Relaxed structures from a DFT study of P on N's site at the threading mixed (a+c) dislocation in AlN (P63mc)

They can include metastable forms and reference structures, such as a clean host or a free molecule. Learned potentials proposed many of the starting structures, and made any amorphous part.

The defect in the dipole's cell (Al336N335P, charge +2), relaxed in r2SCAN:
672
Lattice="18.421 -18.8895 1.8583 18.7425 18.8895 -2.6399 0 0 9.9566" pbc="T T T"
N 13.529 11.78 -1.613
N 22.891 11.661 -1.543
Al 27.48 7.247 -1.434
N 19.828 11.7 -1.4
N 16.696 11.751 -1.409
Al 25.934 9.863 -1.283
N 21.563 14.378 -1.261
N 15.297 14.53 -1.251
N 18.482 14.418 -1.199
Al 26.058 4.596 -1.075
Al 24.428 7.218 -1.097
Al 13.504 9.896 -1.106
Al 15.116 7.184 -0.978
Al 22.874 9.877 -1.001
Al 24.461 12.526 -1.021
Al 23.026 4.532 -0.863
Al 18.261 7.209 -0.874
Al 21.364 7.205 -0.914
Al 16.659 9.912 -0.903
Al 19.789 9.894 -0.874
N 20.399 17.1 -0.943
N 17.323 17.164 -0.905
Al 27.889 2.058 -0.804
Al 16.835 4.506 -0.795
Al 19.954 4.518 -0.778
Al 21.412 12.572 -0.805
Al 15.145 12.664 -0.845
Al 24.822 1.885 -0.714
Al 18.311 12.598 -0.748
Al 34.507 0.996 -0.609
Al 31.43 1.25 -0.643
Al 18.676 1.817 -0.591
Al 21.756 1.826 -0.628
Al 26.555 -0.691 -0.453
Al 29.561 -0.431 -0.547
Al 17.012 15.349 -0.534
Al 20.094 15.288 -0.542
N 31.855 4.668 -0.343
Al 18.933 18.02 -0.231
Al 9.444 0.445 -0.062
Al 33.41 3.714 -0.101
N 7.1 4.411 -0.003
Al 6.558 0.777 0.068
Al 3.503 0.869 0.082
Al 13.177 -3.685 0.222
N 28.965 4.66 0.293
N 8.838 7.095 0.316
Al 5.433 3.535 0.4
N 27.428 7.261 0.444
N 10.377 4.262 0.489
N 10.414 9.911 0.49
N 8.716 -4.665 0.623
P 30.125 -3.918 0.594
Al 8.623 3.421 0.613
N 25.891 9.889 0.601
Al 11.764 -6.37 0.692
Al 30.325 -6.304 0.709
Al 30.534 3.914 0.701
Al 7.193 6.198 0.71
N 11.966 7.104 0.678
N 7.168 -7.271 0.782
N 26.044 4.567 0.806
N 24.407 7.217 0.789
N 13.538 9.9 0.812
Al 29.006 6.422 0.855
N 15.132 7.174 0.935
N 22.846 9.892 0.89
N 24.409 12.565 0.866
Al 10.253 -9.015 0.957
Al 10.27 -3.87 0.982
N 32.698 -1.519 1.017
N 13.681 4.403 0.973
N 23.04 4.511 1.03
N 18.269 7.205 1.03
N 21.361 7.203 0.981
Al 27.466 9.018 1.02
N 16.665 9.916 1.006
N 19.778 9.904 1.025
N 27.947 1.965 1.079
N 16.857 4.487 1.112
N 19.973 4.504 1.122
Al 10.361 6.104 1.06
N 21.374 12.599 1.091
N 15.168 12.673 1.074
Al 8.742 -6.412 1.19
N 5.821 -4.573 1.169
N 31.459 1.383 1.246
N 24.873 1.831 1.189
Al 11.94 8.938 1.236
N 18.293 12.621 1.156
N 29.577 -0.499 1.314
N 34.525 1.059 1.296
N 12.505 1.605 1.331
N 15.609 1.757 1.31
N 18.704 1.797 1.311
N 21.791 1.803 1.273
Al 25.975 6.357 1.285
Al 32.414 -3.279 1.393
N 26.654 -0.814 1.437
Al 27.608 3.756 1.356
Al 13.56 6.238 1.438
Al 24.407 8.991 1.361
N 20.045 15.325 1.357
N 16.988 15.368 1.371
N 28.578 -3.424 1.505
N 7.797 -1.968 1.502
N 20.522 -0.909 1.506
N 23.6 -0.897 1.469
Al 12.163 3.427 1.548
Al 22.925 6.31 1.531
Al 15.099 8.981 1.503
Al 13.595 11.67 1.463
Al 22.916 11.653 1.546
N 4.732 -1.834 1.619
N 11.325 -1.333 1.631
N 14.356 -0.999 1.627
N 17.44 -0.922 1.554
Al 24.607 3.643 1.614
Al 16.723 6.297 1.612
Al 19.842 6.307 1.635
Al 18.233 9 1.607
Al 21.336 8.988 1.559
N 22.327 -14.387 1.72
N 19.209 -14.337 1.733
Al 7.385 -3.749 1.727
N 19.242 -3.616 1.733
N 22.342 -3.616 1.7
N 25.482 -3.586 1.738
Al 34.322 -0.75 1.683
Al 15.324 3.572 1.721
Al 21.546 3.612 1.735
Al 16.726 11.701 1.657
Al 19.844 11.679 1.679
N 18.882 18.057 1.667
N 16.173 -3.637 1.848
Al 31.328 -0.469 1.781
N 9.417 0.48 1.799
Al 26.481 1.029 1.844
Al 18.453 3.607 1.77
N 33.382 3.798 1.77
Al 15.448 14.433 1.849
Al 21.567 14.355 1.825
N 16.15 -14.27 1.881
N 20.934 -11.686 1.87
N 24.083 -11.736 1.934
N 19.43 -8.993 1.945
N 22.552 -9.019 1.924
N 17.842 -6.311 1.943
N 20.941 -6.317 1.854
N 24.071 -6.318 1.884
Al 23.37 0.925 1.901
Al 29.612 1.466 1.907
Al 18.507 14.387 1.882
Al 18.852 -17.974 1.976
N 17.834 -11.645 1.963
Al 4.403 -3.643 1.994
Al 28.298 -1.583 2.048
N 6.566 0.818 1.956
Al 14.13 0.827 2.007
N 3.521 0.898 1.98
Al 17.198 0.893 1.981
Al 20.28 0.906 1.953
N 16.339 -8.983 2.114
N 25.7 -9.026 2.055
N 27.243 -6.258 2.07
N 13.152 -3.761 2.088
Al 22.092 -1.796 2.149
Al 25.18 -1.747 2.133
Al 33.061 2.019 2.05
Al 20.392 17.075 2.137
Al 20.735 -15.293 2.225
N 14.762 -11.612 2.226
N 14.777 -6.344 2.167
Al 19.013 -1.804 2.188
Al 11.176 0.515 2.181
Al 17.334 17.132 2.179
Al 17.666 -15.25 2.303
Al 15.947 -1.829 2.27
Al 9.496 -1.504 2.34
Al 6.353 -1.019 2.289
N 5.457 3.572 2.307
Al 19.373 -12.577 2.449
Al 22.473 -12.618 2.428
N 13.263 -8.972 2.428
Al 17.736 -4.509 2.435
Al 20.806 -4.508 2.351
Al 23.921 -4.498 2.359
Al 27.117 -4.419 2.429
Al 12.904 -1.972 2.388
Al 3.258 -0.922 2.358
Al 20.98 -9.903 2.503
Al 19.401 -7.2 2.507
Al 22.502 -7.213 2.473
N 8.643 3.436 2.506
N 30.399 3.699 2.469
Al 16.316 -12.531 2.63
N 11.72 -11.594 2.639
Al 17.898 -9.877 2.605
Al 24.101 -9.934 2.552
Al 25.641 -7.198 2.576
N 11.712 -6.34 2.57
Al 14.717 -4.554 2.638
N 7.223 6.22 2.619
Al 16.341 -7.204 2.675
N 30.469 -6.198 2.66
Al 8.2 1.587 2.662
Al 5.121 1.742 2.671
Al 2.045 1.807 2.68
N 28.951 6.375 2.733
Al 27.237 -9.966 2.765
N 10.201 -8.992 2.837
N 10.142 -3.654 2.754
Al 31.953 4.614 2.78
N 8.848 8.919 2.82
Al 14.835 -9.853 2.859
Al 28.787 -7.163 2.933
N 27.419 8.99 2.903
Al 13.289 -12.478 3.008
Al 13.293 -7.206 2.992
N 10.417 6.116 2.982
N 8.686 -6.358 3.069
Al 11.702 -4.551 3.087
Al 7.102 4.367 3.059
Al 11.785 -9.847 3.243
N 32.36 -3.415 3.246
N 27.518 3.665 3.224
N 25.926 6.316 3.171
N 11.974 8.947 3.153
N 24.368 8.972 3.249
N 13.586 6.234 3.348
Al 10.261 -7.243 3.434
N 12.142 3.443 3.44
Al 29.065 4.64 3.4
N 22.887 6.283 3.425
Al 8.801 7.066 3.377
N 15.102 9.003 3.414
N 22.893 11.659 3.435
N 13.568 11.751 3.367
Al 30.937 -4.558 3.479
N 24.55 3.594 3.504
N 16.715 6.293 3.516
N 19.817 6.292 3.535
Al 27.477 7.25 3.544
N 18.224 9.007 3.51
N 21.313 8.983 3.454
N 7.284 -3.662 3.592
N 34.276 -0.748 3.572
N 31.329 -0.55 3.648
N 15.302 3.556 3.627
N 21.503 3.579 3.633
Al 10.414 4.278 3.572
Al 10.363 9.858 3.557
N 16.718 11.731 3.564
N 19.835 11.695 3.578
Al 8.838 -4.622 3.741
N 26.448 0.953 3.741
N 18.42 3.584 3.673
Al 11.946 7.097 3.74
Al 25.933 9.864 3.695
N 21.568 14.377 3.719
N 15.389 14.474 3.744
N 23.332 0.881 3.801
N 29.558 1.315 3.787
N 18.498 14.413 3.785
N 18.867 -17.944 3.876
Al 7.219 -7.252 3.879
N 4.333 -3.595 3.885
N 14.103 0.794 3.902
N 17.164 0.86 3.88
N 20.242 0.871 3.854
N 33.04 2.05 3.931
Al 26.061 4.588 3.904
Al 24.429 7.216 3.881
Al 13.509 9.888 3.897
N 22.064 -1.832 4.048
N 25.162 -1.799 4.027
N 28.288 -1.754 3.963
Al 13.656 4.438 4.035
Al 15.118 7.179 4.006
Al 22.875 9.876 3.977
Al 24.462 12.526 3.958
N 20.402 17.097 4.038
N 20.751 -15.266 4.127
N 18.977 -1.838 4.086
Al 32.701 -1.604 4.087
N 11.156 0.549 4.055
Al 23.032 4.524 4.115
Al 18.264 7.205 4.106
Al 21.367 7.202 4.064
Al 16.667 9.901 4.08
Al 19.793 9.891 4.105
Al 15.171 12.623 4.15
N 17.326 17.146 4.082
N 17.67 -15.216 4.198
N 20.782 -4.531 4.25
N 15.908 -1.867 4.166
N 9.437 -1.391 4.242
N 6.293 -0.962 4.192
Al 27.911 2.035 4.188
Al 16.837 4.504 4.184
Al 19.957 4.516 4.201
Al 18.319 12.592 4.232
Al 21.414 12.57 4.174
N 19.372 -12.557 4.345
N 22.487 -12.594 4.33
Al 5.842 -4.596 4.267
N 17.696 -4.537 4.328
N 23.916 -4.523 4.259
N 12.884 -2.027 4.266
N 3.2 -0.875 4.258
Al 31.425 1.235 4.339
Al 21.766 1.821 4.35
Al 24.845 1.859 4.266
N 20.978 -9.894 4.402
N 19.38 -7.209 4.403
N 22.499 -7.219 4.377
N 27.152 -4.444 4.375
Al 29.592 -0.507 4.408
Al 34.521 1.004 4.373
Al 12.505 1.668 4.402
Al 15.592 1.785 4.385
Al 18.68 1.815 4.387
Al 20.097 15.286 4.442
N 16.298 -12.506 4.516
N 17.877 -9.87 4.497
N 24.116 -9.926 4.459
N 25.659 -7.208 4.488
N 14.656 -4.589 4.522
Al 23.577 -0.871 4.55
Al 26.656 -0.803 4.495
Al 17.022 15.331 4.472
Al 17.396 -17.019 4.599
N 16.3 -7.217 4.563
Al 7.747 -2.045 4.603
Al 17.421 -0.898 4.631
Al 20.498 -0.889 4.583
N 8.149 1.656 4.552
N 1.997 1.848 4.579
N 5.078 1.79 4.57
N 31.883 4.699 4.64
N 14.796 -9.86 4.745
Al 4.71 -1.867 4.698
Al 11.298 -1.215 4.728
Al 14.342 -0.958 4.703
Al 18.93 18.016 4.749
Al 19.251 -14.364 4.816
Al 22.349 -14.416 4.794
N 28.815 -7.183 4.826
Al 19.224 -3.598 4.81
Al 22.312 -3.597 4.769
Al 25.436 -3.556 4.78
N 13.241 -12.501 4.886
Al 20.947 -11.698 4.948
N 13.236 -7.233 4.876
Al 20.926 -6.305 4.932
Al 16.171 -3.611 4.933
Al 9.446 0.445 4.916
Al 33.415 3.717 4.878
Al 16.214 -14.298 4.975
Al 24.073 -11.754 5.002
Al 17.87 -11.654 5.05
Al 19.438 -8.989 5.027
Al 22.539 -9.019 4.998
Al 17.845 -6.297 5.027
Al 24.038 -6.309 4.959
N 11.616 -4.631 4.955
Al 28.617 -3.441 5.036
Al 6.561 0.777 5.046
N 7.1 4.41 4.974
N 11.737 -9.872 5.124
Al 25.667 -9.039 5.12
Al 27.177 -6.272 5.137
Al 3.508 0.87 5.061
Al 16.367 -8.977 5.202
N 30.415 -4.358 5.225
Al 13.178 -3.685 5.2
Al 14.818 -11.625 5.318
N 10.202 -7.275 5.312
Al 14.797 -6.321 5.262
N 28.949 4.688 5.259
N 8.835 7.091 5.293
Al 5.434 3.534 5.378
N 27.423 7.271 5.424
Al 13.308 -8.979 5.522
N 10.378 4.262 5.468
N 10.396 9.899 5.469
Al 30.342 -6.296 5.611
N 8.717 -4.664 5.601
Al 8.623 3.421 5.591
Al 30.532 3.983 5.64
N 25.888 9.893 5.579
Al 11.781 -11.614 5.738
Al 11.764 -6.369 5.67
Al 7.191 6.195 5.689
N 11.965 7.108 5.657
N 7.169 -7.271 5.759
N 26.042 4.574 5.783
Al 29.002 6.441 5.835
N 24.404 7.221 5.767
N 13.509 9.942 5.807
N 24.404 12.567 5.845
Al 10.251 -9.013 5.934
N 15.125 7.188 5.916
N 22.843 9.895 5.869
Al 10.27 -3.869 5.961
N 32.678 -1.58 5.981
N 13.68 4.406 5.952
N 23.037 4.515 6.006
Al 10.36 6.106 6.037
N 18.267 7.209 6.009
N 21.359 7.205 5.959
Al 27.463 9.026 6
N 16.659 9.924 5.986
N 19.773 9.908 6.004
N 5.823 -4.574 6.147
N 27.967 1.98 6.069
N 16.855 4.492 6.091
N 19.972 4.507 6.101
N 18.276 12.62 6.134
N 21.366 12.601 6.07
N 15.134 12.659 6.051
Al 8.742 -6.41 6.169
Al 32.416 -3.375 6.233
N 31.476 1.335 6.231
N 21.789 1.805 6.25
N 24.869 1.839 6.16
Al 11.929 8.947 6.216
N 29.571 -0.556 6.265
N 34.53 1.032 6.276
N 12.505 1.607 6.309
N 15.609 1.759 6.288
N 18.703 1.799 6.289
Al 27.609 3.771 6.331
Al 25.972 6.362 6.262
Al 24.404 8.994 6.339
N 20.011 15.321 6.34
N 23.592 -0.891 6.447
N 26.636 -0.807 6.38
Al 13.558 6.243 6.417
Al 13.497 11.775 6.418
N 16.885 15.351 6.367
N 17.348 -16.986 6.496
N 7.798 -1.968 6.481
N 17.438 -0.92 6.531
N 20.518 -0.906 6.483
Al 12.162 3.429 6.526
Al 22.923 6.313 6.509
Al 15.082 9.007 6.477
Al 21.332 8.991 6.538
Al 22.91 11.656 6.525
N 4.733 -1.835 6.598
N 11.325 -1.332 6.61
N 14.356 -0.998 6.605
Al 24.605 3.648 6.587
Al 16.718 6.305 6.589
Al 19.839 6.31 6.614
Al 18.226 9.007 6.586
Al 16.696 11.716 6.638
N 18.856 18.052 6.645
N 22.328 -14.388 6.698
N 19.212 -14.335 6.712
Al 7.386 -3.748 6.706
N 19.237 -3.614 6.709
N 22.326 -3.614 6.671
N 25.43 -3.582 6.682
Al 34.303 -0.782 6.657
Al 15.323 3.574 6.699
Al 18.451 3.609 6.748
Al 21.545 3.615 6.712
N 33.386 3.779 6.746
Al 19.832 11.685 6.658
N 20.934 -11.686 6.848
N 20.937 -6.317 6.833
N 16.172 -3.636 6.826
Al 31.304 -0.504 6.763
N 9.417 0.48 6.777
Al 26.476 1.037 6.791
Al 15.233 14.442 6.78
Al 21.547 14.357 6.803
N 16.155 -14.268 6.86
N 24.081 -11.74 6.912
N 17.836 -11.644 6.941
N 19.43 -8.992 6.923
N 22.549 -9.021 6.902
N 17.841 -6.31 6.921
N 24.06 -6.321 6.866
N 6.567 0.818 6.935
Al 20.279 0.908 6.93
Al 23.368 0.93 6.876
Al 29.664 1.571 6.906
Al 18.448 14.388 6.858
Al 18.861 -17.97 6.955
N 25.69 -9.036 7.031
N 27.197 -6.282 7.04
Al 4.404 -3.643 6.974
N 28.547 -3.431 6.977
Al 14.13 0.828 6.985
N 3.522 0.897 6.959
Al 17.197 0.894 6.958
Al 33.068 1.996 7.018
N 16.341 -8.979 7.092
N 14.777 -6.342 7.145
N 13.151 -3.76 7.066
Al 22.084 -1.795 7.122
Al 25.166 -1.744 7.095
Al 28.237 -1.513 7.062
Al 17.292 17.126 7.149
Al 20.373 17.075 7.113
Al 20.738 -15.293 7.204
N 14.769 -11.602 7.202
Al 15.946 -1.828 7.248
Al 19.01 -1.803 7.165
Al 11.176 0.516 7.159
Al 17.671 -15.247 7.283
Al 20.796 -4.507 7.328
Al 23.888 -4.496 7.325
Al 9.495 -1.503 7.318
Al 6.353 -1.019 7.268
Al 3.258 -0.922 7.337
N 5.457 3.572 7.285
Al 19.374 -12.577 7.428
Al 22.472 -12.62 7.406
N 13.265 -8.969 7.406
Al 17.733 -4.508 7.413
Al 26.969 -4.454 7.399
Al 12.904 -1.971 7.366
N 30.391 3.669 7.394
Al 20.978 -9.904 7.481
Al 24.095 -9.94 7.53
Al 19.399 -7.201 7.485
Al 22.493 -7.216 7.452
N 11.711 -6.339 7.549
N 30.346 -6.163 7.508
N 8.644 3.436 7.485
Al 16.318 -12.529 7.607
N 11.723 -11.588 7.618
Al 17.898 -9.877 7.584
Al 25.619 -7.215 7.559
Al 14.716 -4.553 7.617
Al 30.248 -4.263 7.554
Al 8.2 1.587 7.64
Al 5.121 1.742 7.65
N 7.222 6.22 7.597
Al 27.228 -9.972 7.744
Al 16.341 -7.202 7.653
N 10.14 -3.653 7.733
Al 2.044 1.805 7.659
N 28.957 6.365 7.714
Al 14.838 -9.847 7.838
N 10.2 -8.989 7.815
Al 31.951 4.585 7.751
Al 28.756 -7.161 7.876
N 27.421 8.988 7.882
Al 13.3 -12.458 7.99
Al 13.293 -7.203 7.97
N 8.684 -6.356 8.048
Al 7.102 4.367 8.038
N 10.415 6.116 7.959
Al 11.7 -4.55 8.066
N 32.045 -3.516 8.059
N 25.924 6.323 8.148
N 11.965 8.949 8.132
Al 11.785 -9.841 8.221
N 27.518 3.687 8.198
N 24.367 8.974 8.227
N 13.584 6.237 8.327
Al 10.26 -7.241 8.412
N 12.141 3.444 8.417
Al 29.081 4.629 8.386
N 22.884 6.289 8.403
Al 8.801 7.067 8.355
N 15.098 9.011 8.385
N 21.31 8.987 8.433
N 34.219 -0.771 8.544
N 24.542 3.61 8.479
Al 10.413 4.278 8.55
N 16.713 6.296 8.493
N 19.814 6.296 8.513
N 18.217 9.014 8.489
Al 10.357 9.868 8.529
N 7.278 -3.661 8.571
N 31.283 -0.538 8.638
N 15.301 3.557 8.605
N 21.499 3.583 8.611
Al 8.834 -4.621 8.72
N 26.405 1.01 8.695
N 18.417 3.586 8.651
Al 11.944 7.099 8.717
N 20.236 0.873 8.831
N 23.319 0.891 8.779
N 29.565 1.375 8.779
N 18.87 -17.948 8.855
Al 7.216 -7.249 8.859
N 4.321 -3.595 8.864
N 28.142 -1.471 8.921
N 14.102 0.795 8.88
N 17.161 0.861 8.857
N 33.04 2.049 8.9
N 22.045 -1.831 9.024
N 25.131 -1.782 9.006
N 11.155 0.549 9.034
Al 13.655 4.439 9.012
N 20.751 -15.268 9.106
N 15.904 -1.867 9.144
N 18.969 -1.838 9.064
Al 32.622 -1.631 9.063
N 17.67 -15.223 9.178
Al 5.834 -4.594 9.246
N 20.763 -4.533 9.228
N 23.859 -4.522 9.235
N 12.882 -2.027 9.244
N 9.434 -1.39 9.22
N 6.287 -0.962 9.17
N 3.188 -0.876 9.236
N 19.371 -12.559 9.324
N 22.486 -12.595 9.308
N 17.689 -4.539 9.306
N 26.93 -4.46 9.284
N 20.975 -9.896 9.381
N 24.113 -9.928 9.438
N 19.375 -7.211 9.381
N 22.491 -7.223 9.356
Al 12.504 1.668 9.381
Al 15.59 1.786 9.363
N 16.296 -12.512 9.494
N 17.875 -9.873 9.476
N 16.297 -7.22 9.542
N 25.649 -7.213 9.473
N 14.653 -4.59 9.5
Al 28.21 -3.188 9.547
Al 23.548 -0.863 9.526
N 8.147 1.656 9.531
N 5.075 1.79 9.548
Al 17.396 -17.029 9.577
Al 7.744 -2.044 9.581
Al 17.416 -0.897 9.61
Al 20.486 -0.887 9.562
N 1.991 1.846 9.557
N 27.264 -9.97 9.659
N 14.794 -9.867 9.725
Al 4.701 -1.866 9.677
Al 11.296 -1.215 9.706
Al 14.339 -0.957 9.682
Al 19.25 -14.367 9.794
Al 22.349 -14.417 9.773
N 28.809 -7.169 9.798
Al 19.213 -3.598 9.79
Al 22.281 -3.595 9.753
Al 25.337 -3.548 9.785
N 13.238 -12.518 9.868
Al 20.945 -11.699 9.927
N 13.235 -7.235 9.854
Al 20.92 -6.307 9.91
Al 24.027 -6.309 9.935
N 11.616 -4.632 9.934
Al 16.167 -3.611 9.912
Al 16.212 -14.306 9.952
Al 24.072 -11.755 9.982
Al 17.867 -11.657 10.028
Al 19.436 -8.991 10.005
Al 22.537 -9.022 9.977
Al 17.842 -6.299 10.005
N 11.737 -9.876 10.101
Al 25.664 -9.039 10.102
Al 27.16 -6.25 10.111
Al 16.364 -8.98 10.181
Al 14.796 -6.322 10.241
Al 14.816 -11.634 10.299
N 10.201 -7.276 10.291
Al 13.307 -8.982 10.501
Al 11.783 -11.618 10.718
N 17.338 -16.994 11.472
